DFT results

- PdNi3Au3In3 (P3m1, No. 156): WC (remark: doubtful: it includes the strain energy of another functional's geometry) formation energy -0.14 eV atom⁻¹
- Mg3ZnHg2S4Se2 (P1, No. 1): PET-OMAD-S (machine-learned potential) formation energy -0.87 eV atom⁻¹
- In3Se2 (R-3m): DFT (PBEsol) formation energy -0.37 eV atom⁻¹
- WPtCu (I4mm): AM05 formation energy 0.07 eV atom⁻¹
- YAgSi (P-62m): DFT-LDA (remark: doubtful: it includes the strain energy of another functional's geometry) formation energy -0.68 eV atom⁻¹
- GeSiC3 (Imm2, No. 44): PET-OMat-S (machine-learned potential) formation energy 0.51 eV atom⁻¹
- Mg4Cd2STe5 (P3m1): r2SCAN meta-GGA formation energy -0.83 eV atom⁻¹
- CaGa2Se2Te2 (Cccm, No. 66): r2SCAN meta-GGA formation energy -0.97 eV atom⁻¹